DFT results

DFT-HSE06 run on Ag1 Au2 I3 in Cmc2_1 finished: computed least direct gap = 2.49 eV
DFT-HSE06 run on C1 F2 Sc2 in P6_3mc finished: computed least direct gap = 2.36 eV
DFT-HSE06 run on MgH2 in Fd-3m finished: computed least direct gap = 5.86 eV, density = 1.14 g/cm³, energy above competing phases = 62 meV/atom; vs measured: MgH2 (tetragonal, P42/mnm): density 1.45 g/cm³ (298 K)
DFT-HSE06 run on As2 Ba1 In1 Na1 in I-4m2 finished: computed least direct gap = 0.29 eV
DFT-HSE06 run on C4 N6 in Cmce finished: computed least direct gap = 3.00 eV
DFT-HSE06 run on Cd1 P7 Rb1 in P321 finished: computed least direct gap = 2.82 eV
DFT-r2SCAN run on Cr1 La2 Mo1 O6 in P2_1/c finished: computed least direct gap = 1.91 eV
DFT-HSE06 run on NiMnI4 in R-3m finished: computed least direct gap = 2.39 eV